The (11-20) facet of NiSnBi (space group R-3m) (6.4 Å thick film) was studied in r²SCAN, where its average nearest-neighbor distance equals 2.583 Å, its separation of the film's two opposite outermost atomic planes equals 4.745 Å and its smallest interatomic separation equals 2.477 Å.